Simulation summary

Q: What does r2SCAN+rVV10 shifted to the HSE06 gap give for the potassium indium bromide KIn5Br6 (No. 12)?
A: The calculated onset above band gap is 0.04 eV, the onset of direct absorption at 10 per μm is 2.87 eV, the direct absorption at 589 nm is 0.00 per μm and the efficiency of an ideal solar cell 0.5 μm thick by direct absorption is 18.2 %.

Task: estimate the r²SCAN result for the Ca-Pd-Au compound Ca4PdAu (No. 123).
Answer: colour CIELAB (L*) 90, colour CIELAB (a*) -6, colour CIELAB (b*) 7 and colour CIELAB (C*) 9

Task: estimate the r²SCAN result for the vanadium cobalt arsenide V4Co5As5 (No. 82).
Answer: mean Bader charge (V) 1.17 e, mean Bader charge (Co) -0.40 e and mean Bader charge (As) -0.54 e

Task: estimate the r²SCAN result for Ca8N4S (No. 216).
Answer: distance to the next valence band 1.23 eV

Q: What does r²SCAN give for Ti6NiZn5 (Immm)?
A: The net moment is 0.0 μB/atom.

Q: What does r²SCAN give for the Cu-Au-Ga compound Cu3Au4Ga (No. 65)?
A: The states at the Fermi level per eV per atom of its element (Cu 3d) is 0.10, the states at the Fermi level per eV per atom of its element (Au 5d) is 0.084, the states at the Fermi level per eV per atom of its element (Ga 4s) is 0.078 and the states at the Fermi level per eV per atom of its element (Ga 4p) is 0.40.

Q: What does r²SCAN give for Cu2CdSiS4 (Pmn21)?
A: The mean Bader charge (Cu) is 0.54 e, the mean Bader charge (Cd) is 0.96 e, the mean Bader charge (Si) is 2.63 e and the mean Bader charge (S) is -1.17 e.

Q: What does r2SCAN+rVV10 give for C3H7N3O3S (No. 14)?
A: The mean Bader basin volume (C) is 9.5 Å³, the mean Bader basin volume (H) is 4.4 Å³, the mean Bader basin volume (O) is 17.2 Å³, the mean Bader basin volume (N) is 14.5 Å³ and the mean Bader basin volume (S) is 5.1 Å³.

Q: What does r²SCAN give for the Y-Zn-Ga compound YZn5Ga2 (No. 71)?
A: The volume is 17 Å³/atom.

Task: estimate the r2SCAN+U result for the francium magnesium cobalt fluoride FrMgCoF6 (No. 74).
Answer: nearest neighbours (Co–F) 1.89 Å, nearest neighbours (Mg–F) 1.94 Å and nearest neighbours (Fr–F) 3.11 Å

Task: estimate the HSE06 result for Dy2Ti2O5Se2 (I4/mmm) (remark: 4f levels left out).
Answer: calculated least direct gap 1.19 eV

Task: estimate the r2SCAN+rVV10 shifted to the HSE06 gap result for the cesium iodide CsI2 (No. 139).
Answer: refractive index at long wavelengths 2.34, electronic permittivity 5.45, birefringence at long wavelengths 1.460, birefringence at 589 nm 4.618, onset of direct absorption at 1 per μm 2.14 eV and calculated onset above band gap 0.03 eV

Q: What does r2SCAN+rVV10 give for BiIn2GaSe6 (C2/c)?
A: The electron mass (along b) is 0.31 m_e, the electron mass (along c) is 0.34 m_e and the electron mass (normal to the bc plane) is 2.2 m_e.

Task: estimate the r²SCAN result for the V-Mo-Pd compound VMo2Pd8 (No. 12).
Answer: field gradient Vzz (V) 1.38 ×10²¹ V/m², field gradient's asymmetry (V) 0.70, quadrupole coupling size (V) 1.74 MHz, highest NQR line (V) 0.353 MHz, field gradient Vzz (Mo) 1.41 ×10²¹ V/m² and field gradient's asymmetry (Mo) 0.16

Q: What does r2SCAN+U give for MgVSi2O6 (No. 15)?
A: The nearest neighbours (Si–O) is 1.59 Å, the nearest neighbours (Mg–O) is 2.02 Å and the nearest neighbours (V–O) is 2.09 Å.

Task: estimate the r²SCAN result for lunar caustic (No. 161).
Answer: bulk modulus 32 GPa
When AgNO3 (Pbca) is measured, the bulk modulus is 28.8 GPa.

Task: estimate the r2SCAN+U result for AcMnAsO6 (No. 149).
Answer: net moment 0.0 μB/atom

Task: estimate the r²SCAN result for Sr3Ge5 (Cmcm).
Answer: unscreened plasma energy of free electrons 2.61 eV, least unscreened plasma energy over polarisations 2.28 eV, lowest plasmon 13.00 eV, sunlight absorbed by an opaque piece 54 %, daylight through a 10 nm film 29 % and width of hyperbolic range 0.00 eV

Q: What does r²SCAN give for the Pr-Fe-Hg compound Pr6Fe13Hg (No. 140)?
A: The nearest neighbours (Fe–Fe) is 2.44 Å, the nearest neighbours (Pr–Fe) is 3.08 Å and the nearest neighbours (Pr–Hg) is 3.36 Å.

Task: estimate the r²SCAN result for the palladium bismuth antimonide Pd6BiSb (No. 123).
Answer: states at the Fermi level per eV per atom of its element (Pd 4d) 0.68, states at the Fermi level per eV per atom of its element (Bi 6s) 0.073, states at the Fermi level per eV per atom of its element (Bi 6p) 0.94, states at the Fermi level per eV per atom of its element (Sb 5s) 0.051 and states at the Fermi level per eV per atom of its element (Sb 5p) 1.19

Task: estimate the r²SCAN result for the nickel indium germanide NiInGe (No. 216).
Answer: mean Bader charge (Ni) -0.42 e, mean Bader charge (In) 0.59 e and mean Bader charge (Ge) -0.17 e

Task: estimate the HSE06 result for the barium yttrium copper oxide Ba4Y2Cu5O14 (No. 8).
Answer: calculated band gap 0.0 eV

Task: estimate the r2SCAN+U result for TiTa3(PO4)6 (No. 1).
Answer: site moments (Ti) 0.72 μB

Task: estimate the r²SCAN result for the Pd-Cu-Ga compound Pd6CuGa2 (No. 136).
Answer: elastic constant (C11) 275 GPa, elastic constant (C12) 114 GPa, elastic constant (C13) 144 GPa, elastic constant (C33) 231 GPa, elastic constant (C44) 57.9 GPa and elastic constant (C66) 14.0 GPa